crystal & symmetry & functional & formation energy per atom [eV atom⁻¹] \\
\hline
ScNiGa$_{2}$ & No. 63 & r2SCAN & -0.69 \\